{"formula": "FLuSe", "sg": "Cmcm, orthorhombic", "xc": "HSE06", "remark": "doubtful: it includes the strain energy of another functional's geometry", "formation energy [eV/atom]": -3.0}
{"formula": "CuK3O2", "sg": "Ibam, orthorhombic", "xc": "HSE06", "formation energy [eV/atom]": -1.0}
{"formula": "ordered Rb0.5Li0.5F", "sg": "Cmcm, orthorhombic", "xc": "HSE06", "formation energy [eV/atom]": -2.9}
{"formula": "CoPt2Si6", "sg": "P-3m1, trigonal", "xc": "HSE06", "remark": "doubtful: it includes the strain energy of another functional's geometry", "formation energy [eV/atom]": -0.5}
{"formula": "lead dioxide", "sg": "I4_1/amd, tetragonal", "lab value": "PbO2 (P42/mnm): formation enthalpy -274.6 kJ/mol (298 K)", "xc": "HSE06", "formation energy [eV/atom]": -0.7}
{"formula": "Be3Hg3S4Se2", "sg": "P3m1, trigonal", "xc": "r²SCAN+D3(BJ)", "remark": "doubtful: it includes the strain energy of another functional's geometry", "formation energy [eV/atom]": -0.6}
{"formula": "strontium peroxide", "sg": "C2/c, monoclinic", "lab value": "SrO2 (I4/mmm): formation enthalpy -633.4 kJ/mol (298 K)", "xc": "PBEsol", "formation energy [eV/atom]": -2.0}
{"formula": "B2BiFeO6", "sg": "R-3, rhombohedral", "xc": "r²SCAN", "remark": "not the ground state", "formation energy [eV/atom]": -2.0}